Calculations on P substituting for W at the tetragonal WSi₂(110)/Ta-terminated WC-type TaN(0001) coincidence interface (one solute atom per 0.71 nm², matched at 4:9 surface cells, rotated by 0.2°, TaN strained by 3.1% and 2.3%) with r2SCAN (remark: not checked against measurements; an idealized interface, with no sites tried inside the TaN) yield a ΔE_seg for the lowest-energy segregation site, bulk WSi₂ substitutional reference (negative = attractive) of -3.76 eV.
With optB88-vdW//rev-vdW-DF2, we obtain for adsorbed CuI splitting into Cu* and I* on the Al-terminated θ-CuAl₂ (001) facet precovered with 21.9 Cu per nm² (1.46 nm² cell) (remark: the same calculation in rev-vdW-DF2 missed its lab check on clean surfaces' barriers; the surface itself rearranges; the layer rearranges into a lower form than its reference; an adsorbed state may be short-lived; it may split as it lands; the layer has a lower arrangement that the search missed; the barrier may be far too high, as the path may not begin at the reactant's lowest pose; counts from the reactant's rearranged layer; the top may be too high, as its layer is in a higher form than the reactant's; the layer is metastable; the top lies below the separated reactants or products) an intrinsic activation energy of the surface step, from the adsorbed reactant of 0.61 eV.
Calculations on HCOOH adsorbed on Ru(0001) precovered with 0.6 cymene per nm² (1.59 nm² cell, cymene: p-cymene) with rev-vdW-DF2 (remark: this method missed its lab check on clean surfaces) yield an adsorption energy E_ads (negative = bound) of -0.79 eV.
Calculations on an O atom (in C2H7O3Ti; bonded to C and Ti, and to Ti of the surface) of the adsorbed product of the step O-Ti(OMe)3* + H2O → O-Ti(OH)(OMe)2* + MeOH (earlier: Ti(OMe)4 monomer binds at O-H and loses OMe as MeOH) on hydroxylated anatase TiO₂(001) surface (4.7 terminal OH/nm²) (coverage 0.78 per nm²) with PBEsol ΔSCF on r2SCAN+rVV10 geometries (remark: its lab check passed, but had no case like this; the real surface's full reconstruction is left out; the product may have lower forms) yield an O 1s core ionization energy (relative to the vacuum level of the surface with no adsorbate, calibrated using one experimental peak) of 537.28 eV and an EB(O 1s) − EB(substrate O 1s) of 1.59 eV.
With r2SCAN + T-matrix and Boltzmann transport, we obtain for substitutional Na on the B site in cubic BAs (charge -2, Na relaxed off the site, like an interstitial beside a vacancy, no free-carrier scattering, 1e20 defects/cm³) (remark: this method missed its lab check on dopants that give free carriers) an average inverse relaxation time for phonon-defect scattering at 1.5 THz (mass term only) of 0.0060 ns⁻¹, an average inverse relaxation time for phonon-defect scattering at 2 THz (mass term only) of 0.020 ns⁻¹, an average inverse relaxation time for phonon-defect scattering at 3 THz (mass term only) of 0.12 ns⁻¹, an average inverse relaxation time for phonon-defect scattering at 4 THz (mass term only) of 0.63 ns⁻¹, an average inverse relaxation time for phonon-defect scattering at 6 THz (mass term only) of 1.6 ns⁻¹ and an average inverse relaxation time for phonon-defect scattering at 8 THz (mass term only) of 0.37 ns⁻¹.
With r2SCAN+rVV10, we obtain for H-terminated Ge(110) with one H per top-layer Ge atom (1.36 nm² cell) a valence band maximum of the slab's upper half relative to vacuum of -4.43 eV and a local LUMO energy in the slab's upper half (vacuum level as zero) of -3.41 eV.
With HSE06, we obtain for the Mg-H pair (Mg(C)–Hᵢ) in cubic C (Fd3̄m, cubic) (in its lowest form at each charge) a lowest diagonal component of the elastic dipole tensor in its principal axes, for charge state -1 and a Fermi level at the valence band edge (positive if it swells the crystal) of 24.8 eV, a median eigenvalue of Pij for q = -1 and EF = Ev (positive = lattice expansion) of 42.6 eV and a maximum eigenvalue of the elastic dipole tensor Pij for q = -1 and EF = E_VBM (positive = expansive) of 46.0 eV.
With r2SCAN, we obtain for H interstitial defect in a-In-Ga-Sn-Zn-O (In:Ga:Sn:Zn = 2:1:1:2 at.) (145-atom sample no. 4) (remark: a learned potential made the glass; not checked against measurements; the RPA puts such levels lower in energy; the trap may ionise in a larger cell) an energy separation EC − ET for the +1/-1 transition between the lowest-energy sites of the two charge states of -1.10 eV.
Calculations on a surface Al atom (bonded to F and 3 N; 1.7 Å below the adsorbate-free surface's top heavy atom; one of 2 alike) beside reacted InMe3 (split into C2H6In (on Al and F) and CH3 (on Al)) on F-covered AlN(0001) (3 F per 4 topmost Al) (coverage 1.00 per nm²) with r2SCAN ΔSCF on r2SCAN+rVV10 geometries (remark: its lab check passed, but had no case like this; the slab has an unscreened polarization field; other products may be lower) yield an Al 2p3/2 final-state shift vs. the substrate line of 0.43 eV.
With r2SCAN, we obtain for interstitial H near the HfO₂/Ge(001) interface (2.3 Å into the Ge from interface 2, the lower (001) face of Ge against HfO2, bonded to 2 Ge at charge +1, bonded to 1 Ge at charge -1, Fermi level at the VBM of Ge, against H2 molecules) (remark: one site in one model; its depth differs with its charge; not checked against measurements) an E_f (q = -1) of 0.45 eV.
With r2SCAN on HSE06 geometries, we obtain for the S-O pair (S(O)–Oᵢ) in alpha-quartz SiO₂ (charge -1, spin 1/2, about C1 symmetry, nucleus: Si with 4 O at 1.59 to 1.64 Å, 2.89 Å from the atom with the most spin) (remark: this charge is never the stable one; the isotropic part lacks core polarization) a ²⁹Si Fermi contact term of 12.6 MHz and a ²⁹Si anisotropic HFCC A_aniso (A∥ = A_iso + 2A_aniso) of -0.32 MHz.
With r2SCAN+rVV10, we obtain for the reaction Si-O + H2 → Si-H + H-O of one molecule with one Si-O bond in a-Zn₂SiO₄ (lowest found in a search over such bonds) (remark: barely checked against measurements; a learned potential made the glass; probably about 0.2 eV too low, to judge by coupled cluster on molecules; the search is unsure in glasses with a metal; reducing the cations instead may be far more favourable; a higher saddle may lie on the way) a transition-state energy relative to the gas-phase molecule and pristine glass of 1.16 eV.
Calculations on the Sb-Te pair (Sb(Si)–Te(Si)) in diamond cubic Si (charge 0, spin 1/2, about C3v symmetry, nucleus: Te with 3 Si at 2.56 to 2.57 Å and 1 Sb at 3.25 Å, part of the defect, 2.56 Å from the atom with the most spin) with r2SCAN on HSE06 geometries (remark: the cell is far too small for this state) yield an atomic spin population (Voronoi partitioning) of 0.021 electrons.
Calculations on an O atom (bonded to 4 Zr at 2.11 to 2.50 Å; 2.1 Å from the defect's centre; 4.4 Å into the amorphous ZrO2 from the interface) at an O vacancy (charge +2; 5.5 Å into the amorphous ZrO2 from the interface) in a stack of amorphous ZrO₂/amorphous Al₂O₃ heterostructure with HSE06 ΔSCF (remark: atoms' shifts narrowly missed their lab check; one small model of the interface; includes a wider rearrangement of the stack) yield an O 1s core-electron binding energy shift (ΔCEBE), zeroed at the interior average of the amorphous ZrO₂ film without the defect of 0.70 eV.
Calculations on a C atom (in C7H9Ru; bonded to 3 C and Ru) of the adsorbed product of the step Ru(EtCp)2 → Ru(EtCp)* + EtCp* on bare Ir(111) surface (coverage 0.98 per nm²) with RPBE ΔSCF on r2SCAN+rVV10 geometries (remark: its lab check passed, but had no case like this; the product may have lower forms) yield a C 1s core-level binding energy (CLBE, Fermi-level reference, aligned to one measured peak) of 284.45 eV.
With rev-vdW-DF2, we obtain for an isolated Fe adatom on a 1T-PtSe₂ monolayer (remark: the same calculation in r2SCAN+rVV10 missed its lab check on metal adatoms) an energy change on adsorbing an isolated atom on the surface (negative if bound) of -2.336 eV.